polar orthorhombic (Pca21) ZrO2 with Gd on 6.25% of the cation sites and Nb on 6.25% of the cation sites, stress-free, one quasi-random Zr28Gd2Nb2O64 cell | r2SCAN+rVV10 | CN_eff(Gd) 6.8 | average length of bonds to Gd 2.292 angstrom | CN_eff(Zr) 6.7 | average length of bonds to Zr 2.146 angstrom | CN_eff(Nb) 6.4 | average length of bonds to Nb 2.042 angstrom